Calculated properties

Fm-3m TiN(100) on Fm-3m KBr(100) | r2SCAN+rVV10 | closest atomic contact across the interface 3.11 Å | interfacial dipole 0.561 eV
Au on Si(111) | r2SCAN with HSE06 band edges | n-type Schottky barrier 0.796 eV | p-type Schottky barrier 0.323 eV; vs experimental value: Au on Si: Schottky barrier for electrons 0.82 eV ((001) face, n-type, laterally homogeneous, image-force lowering not corrected, BEEM), Schottky barrier for holes 0.34 eV (typical value, p-type)
rubidium iodate (11-20)/tin dioxide (110) | r2SCAN+rVV10 | separation work 0.806 J m-2 | closest atomic contact across the interface 2.07 Å | interfacial dipole -1.09 eV
tin(101)/palladium thiophosphate (0001) | r2SCAN+rVV10 | closest atomic contact across the interface 3.24 Å | interfacial dipole -0.750 eV
dicalcium germanide (100)/dicalcium silicide (100), lattice match 2 | r2SCAN+rVV10 | separation work 1.71 J m-2 | closest atomic contact across the interface 3.05 Å | interfacial dipole 0.0541 eV
chromium aluminum carbide (0001)/dicalcium silicide (011) | r2SCAN+rVV10 | closest atomic contact across the interface 2.41 Å | interfacial dipole 2.24 eV
magnesium(10-10)/Ru5Si3(010) | r2SCAN+rVV10 | separation work 2.68 J m-2 | closest atomic contact across the interface 2.64 Å | Φ(film) − Φ(substrate) -0.979 eV
SmSF(001)/copper gallium diselenide (110) heterojunction | r2SCAN+rVV10 with HSE06 band edges (remark: 4f levels left out) | valence band offset ΔE_v (positive if lower in the substrate) -1.64 eV | conduction band offset ΔE_c (positive if lower in the substrate) -0.965 eV